We ran PBEsol on HSE06 geometries on the Se-N pair (Se<sub>As</sub>–N<sub>As</sub>) in zinc-blende GaAs (charge 0, spin 1/2, about Cs symmetry, nucleus: Ga with 1 N at 2.04 Å, 2 As at 2.50 Å and 1 Se at 2.70 Å, with the most spin) (remark: this charge is never the stable one; the cell is far too small for this state; the isotropic part lacks core polarization) and found that its gallium-69 contact hyperfine constant is 812 MHz and its b(⁶⁹Ga) (axial hf term, A∥ = a + 2b) is 0.15 MHz.

We ran DD-PBE0 on HSE06 geometries on Pb on Ga's site in wurtzite GaN (P63mc) (charge 0, spin 1/2, about C3v symmetry, nucleus: Ga with 4 N at 1.92 to 1.96 Å, 3.96 Å from the atom with the most spin, mean of 6 alike) (remark: the isotropic part lacks core polarization) and found that its gallium-69 contact hyperfine constant is -16.3 MHz and its b(⁶⁹Ga) (axial hf term, A∥ = a + 2b) is 0.43 MHz.